Calculated properties

Mg$_6$Y$_5$Sr in Immm, #71
functional: DFT (r2SCAN)
μ$_{0M}$: 0.004 T
spin polarization ratio at the Fermi level: -3 %

NpLiClF$_4$ in C2/m, #12
functional: DFT (r2SCAN)
μ$_{0M}$: 0.29 T

URhPO in P4/nmm
functional: DFT (r2SCAN)
μ$_{0M}$: 0.43 T
spin polarization ratio at the Fermi level: 27 %

Sr in P6$_3$/mmc, #194
functional: DFT (r2SCAN)
μ$_{0M}$: 0.024 T
spin polarization ratio at the Fermi level: -44 %

Sn$_2$Fe in Fddd, #70
functional: DFT (r2SCAN)
μ$_{0M}$: 0.46 T
spin polarization ratio at the Fermi level: -1 %

Pt$_3$RhFe$_2$ in Cmmm, #65
functional: DFT (r2SCAN)
μ$_{0M}$: 1.16 T
spin polarization ratio at the Fermi level: -46 %

CrGaLiO$_4$ in C2/c, #15
functional: r²SCAN+U
μ$_{0M}$: 0.33 T

IrRuTiHf in F-43m, #216
functional: DFT (r2SCAN)
μ$_{0M}$: 0.092 T
spin polarization ratio at the Fermi level: 51 %

CrPd5Au2 in I4/mmm
functional: DFT (r2SCAN)
μ$_{0M}$: 0.38 T
spin polarization ratio at the Fermi level: 39 %

YSc2Ga in P4/mmm
functional: DFT (r2SCAN)
μ$_{0M}$: 0.054 T
spin polarization ratio at the Fermi level: 16 %

VMnFe14 in Cmmm
functional: DFT (r2SCAN)
μ$_{0M}$: 2.26 T
spin polarization ratio at the Fermi level: -53 %

NiSb$_3$P$_6$O$_{24}$ in R3, #146
functional: r²SCAN+U
μ$_{0M}$: 0.080 T